Task: estimate the r²SCAN+rVV10 result for a surface Si atom (bonded to 3 O, and to N of the adsorbate; 1.4 Å below the adsorbate-free surface's top heavy atom) beside reacted ZrCp(NMe2)3 (split into C9H17N2Zr (on O) and C2H6N (on Si)) on dried amorphous SiO2, with strained, exposed Si and 1.4 free OH per nm² (coverage 0.69 per nm²) (remark: one small patch, and a learned potential made the glass; the surface is metastable, as it has a lower form; other products may be lower).
Answer: distance from Si to its nearest bonded O neighbour 1.62 Å, longest Si–O bond length 1.65 Å and surface–adsorbate Si–N bond length 1.69 Å